formula, system, functional, remark, result
the hcp Ru(0001) / 7.2 O atoms per nm² / CsCl-type RuAl(110) junction, "listed from the bottom up, matched at 15:8 surface cells, strained by up to 2%, close-packed rows parallel", LDA + Landauer transport, the same calculation in r2SCAN missed its lab check on sharp joins of pure metals; an idealized interface; its magnetic state is unsure; a lower structure may exist, resistance–area product (RA) 1.60 fΩ m²; mean electron reflection probability for incidence from the lower Ru 73.4 %; average electron reflection probability on incidence from the upper RuAl 67.5 %; Landauer conductance divided by cross-sectional area 0.4416 ×10¹⁵ S/m²
single gas-phase pair of neutral Mn and Co atoms, "lowest electronic state found, relative to the separated-atom limit", scalar-relativistic Hartree-Fock, not checked against measurements, interaction energy at a separation of 0.6 Å 568.0 eV; interaction energy at a separation of 0.7 Å 310.7 eV; interaction energy at a separation of 0.8 Å 181.9 eV; interaction energy at a separation of 0.9 Å 111.1 eV; interaction energy at a separation of 1 Å 69.64 eV; interaction energy at a separation of 1.1 Å 45.79 eV
surface reaction CH2C(CH2)N_ads → CH2CN_ads + CH2_ads over Cu(111), -, optB88-vdW//rev-vdW-DF2, the same calculation in rev-vdW-DF2 missed its lab check, transition-state energy relative to the adsorbed reactant 1.28 eV
a-InGaZnO4, "O atom (bonded to 1 In, 1 Ga and 1 Zn; 3.93 Å from the defect) at an O vacancy (charge +2; the missing O was bonded to 1 In and 2 Ga; nearest metals In at 2.1 Å, Ga at 2.6 Å, Ga at 2.7 Å, Ga at 2.8 Å and Zn at 3.0 Å)", HSE06 on r2SCAN geometries, "such values missed their lab check; a learned potential made the glass; includes a lasting rearrangement of the glass; the sign means little, as η is near 1", ¹⁷O quadrupolar coupling constant C_Q 4.56 MHz